Ca2NiRhSn4 (space group No. 38) was studied in r2SCAN meta-GGA, where its mean interband ε2 from 800 to 2500 nm equals 24.
Within r2SCAN meta-GGA, Pd8Al2Sb (space group No. 44) is found to have a mean interband ε2 from 800 to 2500 nm of 32.
Within r2SCAN meta-GGA, Nd2MgCu2 (space group No. 127) is found to have a mean interband ε2 from 800 to 2500 nm of 44.
ScRhSi3 (space group Cmmm) was studied in r2SCAN meta-GGA, where its mean interband ε2 from 800 to 2500 nm equals 26.
Ti2Ni2Pt (space group No. 127) was studied in r2SCAN meta-GGA, where its mean interband ε2 from 800 to 2500 nm equals 41.
YCoGa4 (space group No. 63) was studied in r2SCAN meta-GGA, where its mean interband ε2 from 800 to 2500 nm equals 41.
Within r2SCAN meta-GGA, TbNb6Sn6 (space group No. 191) is found to have a mean interband ε2 from 800 to 2500 nm of 42.
Pt7InGe2Bi2 (space group No. 139) was studied in r2SCAN meta-GGA, where its mean interband ε2 from 800 to 2500 nm equals 43.
Tm5NiPb3 (space group No. 193) was studied in r2SCAN meta-GGA, where its mean interband ε2 from 800 to 2500 nm equals 30.
Ta2PtS6 (space group No. 12) was studied in r2SCAN+rVV10, where its mean interband ε2 from 800 to 2500 nm equals 4.7.
Within r2SCAN meta-GGA, Rh3Cu5 (space group No. 166) is found to have a mean interband ε2 from 800 to 2500 nm of 58.
Within r2SCAN meta-GGA, Ca3PdGe3 (space group Cmcm) is found to have a mean interband ε2 from 800 to 2500 nm of 21.
1T-chromium diselenide was studied in r2SCAN+rVV10, where its mean interband ε2 from 800 to 2500 nm equals 13.
La5Sn3O (space group No. 193) was studied in r2SCAN meta-GGA, where its mean interband ε2 from 800 to 2500 nm equals 21.
Within r2SCAN meta-GGA, Ca2Rh2Sn (space group C2/c) is found to have a mean interband ε2 from 800 to 2500 nm of 30.
LaRu2B2 (space group Fddd) was studied in r2SCAN meta-GGA, where its mean interband ε2 from 800 to 2500 nm equals 26.